Compound, Symmetry, System, Theory, Remark, Result
ZnMgSeS, "P1, #1", +2.4% biaxial (001) strain at constant perpendicular cell length, DFT (PBEsol), -, "minimum optical phonon frequency ω_min at the Γ point (imaginary modes negative) 60.62 cm⁻¹; orientationally averaged electronic relative permittivity εr,∞ 5.907; isotropically averaged refractive index n(λ → ∞) 2.430"
In4PbP4Se, "R3m, #160", -, r2SCAN meta-GGA, -, calculated VBM–CBM gap 0.53 eV
NbRuIrCu, Pmmm, -, vdW-DF-C09, -, density of states N(E) averaged over approximately EF ± 0.2 eV 0.890 states/eV per atom; average Fermi velocity 2.862 10⁵ m/s
CdZnN4F4, "C2/m, #12", -, PBE0, -, calculated VBM–CBM gap 7.38 eV
Ba2SrNBi, P4/mmm, -, r2SCAN meta-GGA, without LO-TO splitting, highest optical phonon frequency at Γ 137 cm⁻¹
NbWMo2, P4/mmm, -, DFT (PBEsol), -, "elastic stiffness c13 162.6 GPa; elastic stiffness c33 476.0 GPa; elastic stiffness c44 100.1 GPa; Drude ħω_p (rms average over x, y and z) 7.824 eV; ab-plane unscreened plasma frequency 7.840 eV; c-axis unscreened plasma energy 7.792 eV"
LiCuS, P-6m2, -, PET-OMat-S (machine-learned potential), -, V/N 15.6 Å3/atom
Zn3CdMg2Se6, "P3m1, #156", at the lattice parameters of Mg2CdZn3S6, DFT (PBEsol), without LO-TO splitting, highest optical phonon frequency at Γ 393 cm⁻¹
Al3CuTi2, "R-3m, #166", biaxially strained by +0.75% in the (11-20) plane, r2SCAN meta-GGA, without LO-TO splitting, highest optical phonon frequency at Γ 528 cm⁻¹
Pd3Co, "P4/mmm, #123", biaxially strained by +1% in the (001) plane, HSE06 hybrid DFT, -, minimum optical phonon frequency ω_min at the Γ point (imaginary modes negative) 95.81 cm⁻¹
K2Li2ZrTe4, C222, -, B1WC, -, calculated VBM–CBM gap 2.32 eV
GaHf2Sb3, "P-4m2, #115", -, WC, -, density of states N(E) averaged over approximately EF ± 0.2 eV 0.375 states/eV per atom